Task: estimate the r2SCAN+rVV10 result for ScSbSe$_{2}$ [P2$_{1}$/m, no. 11].
Answer: calculated band gap 0.09 eV

Task: estimate the r2SCAN result for a (310)-oriented surface of MgZr$_{2}$O$_{2}$N$_{2}$ [F-43m, no. 216].
Answer: surface energy 1.36 J/m²

Task: estimate the r2SCAN result for Nb$_{2}$BN [Cmcm, no. 63].
Answer: volume 11.0 Å³ per atom

Task: estimate the r2SCAN result for Ca$_{2}$Fe$_{2}$TaN$_{5}$ [C2/m, no. 12].
Answer: energy of formation -0.93 eV per atom